DFT results

According to OFR2, Ba3ZnNi2O6 (C2) (remark: doubtful: it includes the strain energy of another functional's geometry) has an enthalpy of mixing ΔH_mix from the P3121 end members BaZnO2 and BaNiO2 of 10.78 meV/atom. At the PBEsol level, a free-standing 2D crystal of ordered MoS1.4Se0.2Te0.4 (remark: doubtful) shows an ionization potential of 5.45 eV. According to r2SCAN, an arsenic substitutional on silicon (site 2 of 4) in orthorhombic hafnium titanium molybdenum silicide HfTi4Mo3Si8 (No. 25) (1 in 16) has a ΔE_sub of -0.06 eV. At the HSE12s level, a (010) slab of orthorhombic ZnGaNO (No. 26) (16.7 Å film) shows a calculated E_g (direct) of 2.843 eV.